[vdW-DF-cx] As2 Bi2 Ge1 I2 in R-3m: volume = 30 Å³/atom